We ran PBEsol on Si3C (P6_3mc, hexagonal) (on the lattice of Ge3C) (remark: doubtful) and found that its resistivity from phonons at 300 K (in the basal plane) is 53.26 μΩ cm, its resistivity from phonons at 300 K (along c) is 128.3 μΩ cm, its electron-phonon coupling constant λ is 0.321 and its electrons' mean free path at 300 K is 7.881 nm. We ran PET-MAD-S 1.6 (machine-learned potential) on BiLiCl6 (P312, trigonal) and found that its volume is 25.3 Å³ per atom. We ran SG4 on NbS2Cl2 (C2/m, monoclinic) (remark: doubtful: it includes the strain energy of another functional's geometry) and found that its formation energy is -1.06 eV per atom. We ran WC on ScTiInAl (I4/mmm) and found that its computed band gap is 0.00 eV. When PtZrHfSe6 (Cm, monoclinic) is calculated with optB88-vdW, the hole mass (harmonic mean over directions) is 0.544 m_e. When Mo3S3Se2Te (Cm) is calculated with MACE-MPA-0+D3(BJ) (machine-learned potential), the bulk modulus is 54 GPa. We ran HSE06 on Mo4Cr (P-1) and found that its volume is 14.6 Å³ per atom. When CsHSe (R3m, rhombohedral) is calculated with PBEsol (remark: without LO-TO splitting), the highest zone-center phonon is 2293 cm⁻¹. We ran r2SCAN on RuMn3Y2Si4 (C222, orthorhombic) and found that its density is 5.732 g/cm³, its mean distance to the nearest neighbour is 2.531 Å, its lattice constant a is 5.544 Å, its lattice constant b is 10.49 Å, its lattice constant c is 5.537 Å and its mean distance from Mn to its 4 nearest neighbours is 2.412 Å. When AuAs (P4/nmm) is calculated with rVV10, the density is 11.02 g/cm³, the mean distance to the nearest neighbour is 2.844 Å, the lattice constant a is 3.911 Å, the lattice constant c is 5.358 Å and the mean distance from the Au site to its 4 nearest neighbours is 2.765 Å. We ran PBEsol on cubic AlP and found that its mean lattice thermal conductivity at 300 K is 86.55 W/(m K) and its mean lattice thermal conductivity at 300 K with a single isotope of each element is 86.55 W/(m K). Measurements on it find a thermal conductivity of 90 W/(m K) (zincblende, 298 K). When ordered Ca2Pd2Mg0.5Zn0.5 (C2/m, monoclinic) is calculated with PET-OMat-S (machine-learned potential), the volume is 22.5 Å³ per atom. We ran r2SCAN on Ga3CuP2Se2 (P-4m2, tetragonal) (remark: without LO-TO splitting) and found that its highest zone-center phonon is 373 cm⁻¹. We ran HSE06 on InPdCuY (F-43m, cubic) and found that its computed band gap is 0.00 eV. When InCuAsO4 (I-4) (on the lattice of AgCuAsO4) is calculated with MGGAC, the density of states within about 0.2 eV of the Fermi level is 0.219 states/eV per atom. We ran HSE06 on AlAu2Zn (P4/mmm, tetragonal) and found that its volume is 16.0 Å³ per atom.